At the GGA-PBEsol level, CoNiCu6 in Cmmm shows a V/N of 11.1 Å³ per atom.

According to GGA-PBEsol, SrNiTeO6 in P312 has a Debye temperature ΘD from the average sound velocity of 439.4 K.

According to r²SCAN, ordered HfTe0.25Se0.75 in Cc (Cc order with 38% unlike pairs) has a total energy with respect to the C2-ordered phase of -10.58 meV atom⁻¹.

According to r²SCAN, Mg2Hf2Zr in I4/mmm has a volumetric mass density of 7.405 g/cm3, a mean nearest-neighbour distance of 3.138 angstrom, a cell length a of 3.159 angstrom, a unit-cell parameter c of 22.33 angstrom and a mean distance d_avg of the 12 nearest atoms from the Zr site of 3.150 angstrom.

At the optB88-vdW level, Ba2InP2 in Cmc2_1 (remark: doubtful) shows a density of states N(E) averaged over approximately EF ± 0.2 eV of 0.296 states/eV per atom.

At the HSE level, RbYbBr3 in Pm-3m (remark: 4f levels left out) shows a calculated minimum direct energy gap of 5.537 eV, a shear modulus (VRH average) of 12.15 GPa, a Hill Young's modulus EH of 30.94 GPa, a C11 of 52.38 GPa, a C12 of 7.87 GPa and a C44 of 7.91 GPa.

According to GGA-PBEsol, Mg3STe2 in P3m1 (remark: without LO-TO splitting) has a highest phonon wavenumber at q = 0 (without LO–TO splitting) of 379 cm^-1.

At the GGA-PBEsol level, Hf7AlN2 in Fm-3m shows a density of states N(E) averaged over approximately EF ± 0.2 eV of 0.824 states/eV per atom, a shear modulus (VRH average) of 76.86 GPa, a Hill Young's modulus EH of 199.1 GPa, a C11 of 266.2 GPa, a C12 of 109.9 GPa and a C44 of 75.99 GPa.

At the r²SCAN+rVV10 level, ordered Sn0.5Si2.5C in Pmm2 (+5.4% shear strain between [010] and [100]) shows a power reflection coefficient at 589 nm of 58.47 %, a real part of the complex refractive index at 589 nm of 3.542, a real part of the complex refractive index at 193 nm of 1.030 and an extinction coefficient at 193 nm of 2.622.

At the EAM (force field) level, Al4W5 in I4/mmm (remark: doubtful: it relaxed to a cell whose proportions differ from the given one's by over 8%) shows a wavenumber of the lowest-lying optical phonon at the Brillouin zone centre (negative if imaginary) of 63.53 cm^-1.

At the MACE-MPA-0 (machine-learned potential) level, Ag2CuNTe4 in P-42_1m (remark: doubtful: it relaxed to a cell whose proportions differ from the given one's by over 8%) shows an E_f of 0.25 eV per atom.

At the HSE level, BaBiSbO6 in P312 shows a calculated minimum direct energy gap of 3.475 eV.

At the WC level, AgInGeSe4 in I-4 shows an E_f of -0.32 eV per atom.

At the HSE12 level, MgY2Ni4Si3 in P-4m2 (+1% biaxial strain in the (110) plane) shows a calculated E_gap of 0.00 eV.

According to HSE, SrIr2B2 in Fddd (remark: doubtful: it includes the strain energy of another functional's geometry) has an E_f of -0.71 eV per atom.

At the r²SCAN level, Ti2WAl in P4/mmm shows a V/N of 16.1 Å³ per atom.